Calculated properties

YW2B6 [P6/mmm] was studied in MACE-MPA-0 (machine-learned potential), where its ΔEf equals -0.33 eV atom⁻¹.

Ca3ZnAl3Sn2 [P-62m] was studied in GGA-PBEsol, where its ΔEf equals -0.44 eV atom⁻¹.

Within r²SCAN, Mg3Zr4Al [P4/mmm] is found to have a ΔEf of -0.04 eV atom⁻¹.

Ni3ZnSi2 [P6/mmm] was studied in LDA, where its ΔEf equals -0.44 eV atom⁻¹.

Within r²SCAN+D3(BJ)-ATM, CuSn [P6/mmm] is found to have a ΔEf of 0.11 eV atom⁻¹.

LaAuPd2 [R3m] was studied in SevenNet-0 (machine-learned potential), where its ΔEf equals -0.70 eV atom⁻¹.

Within LDA, CaFeOS [Cmc21] (remark: doubtful: it includes the strain energy of another functional's geometry) is found to have a ΔEf of -1.78 eV atom⁻¹.

Within r²SCAN+rVV10, vanadium ditelluride [P-3m1] is found to have a ΔEf of -0.43 eV atom⁻¹.

Within GGA-PBEsol, potassium lanthanum fluoride [P4/mmm] is found to have a ΔEf of -3.72 eV atom⁻¹.

Within r²SCAN+D3(BJ)-ATM, CdZn7S5Se3 [P3m1] (remark: doubtful: it includes the strain energy of another functional's geometry) is found to have a ΔEf of -0.92 eV atom⁻¹.

Within r²SCAN+rVV10, Hf2PtSe4Te2 [P3m1] is found to have a ΔEf of -1.06 eV atom⁻¹.

Within WC, NiPtAu8 [P4/m] (remark: doubtful: it includes the strain energy of another functional's geometry) is found to have a ΔEf of 0.05 eV atom⁻¹.